Simulation summary

Task: estimate the optB86b-vdW result for 2H-tungsten sulfide selenide in P63mc, no. 186.
Answer: total magnetic moment per atom 0.00 μB/atom

Q: What does r2SCAN+rVV10 give for NaAgTe in P4/nmm?
A: The computed energy gap is 0.95 eV.

Task: estimate the DFT (r2SCAN) result for Nb2CsHO5 in P41212, no. 92 (no spin).
Answer: ρ 4.66 g/cm3 and cohesive energy per atom 5.78 eV per atom

Q: What does DFT (r2SCAN) give for La3BS6 in Cmc21?
A: The cell volume per atom is 24.8 Å³ per atom.

Task: estimate the DFT (r2SCAN) result for SnCd2S4 in I-42m, no. 121.
Answer: total magnetic moment per atom 0.00 μB/atom

Q: What does phonons alone in r2SCAN, at 300 K give for LaNi in Cmcm?
A: The mean free path of conduction electrons at 300 K with the r2SCAN meta-GGA is 2.9 nm.

Q: What does r2SCAN's bands fitted to HSE06's (without spin-orbit coupling) give for PtNa2H4 in I4/mmm, no. 139 (temperature: 600, bands: hse06, doping: 21)?
A: The HSE06 energy gap Eg of the underlying band structure (overlap taken as negative) is 3.20 eV.

Task: estimate the PBEsol, with the gap widened to HSE06's result for AuRbTe2 in P4/mbm, no. 127.
Answer: high-frequency dielectric constant with the band gap corrected to the HSE06 value 8.5 and static dielectric constant with the band gap corrected to the HSE06 value 11.0